Within r2SCAN with spin–orbit coupling, TiCoRh$_4$Zn$_2$ [P4/mmm] is found to have a Rh orbital moment for magnetization along the c axis of 0.029 Bohr magnetons and a Rh orbital moment for magnetization along the a axis of 0.024 Bohr magnetons.
Cr$_2$MnFeAl$_2$ [P4mm] was studied in DFT (r2SCAN), where its paramagnetic Curie temperature θ$_p$ equals -1340 K.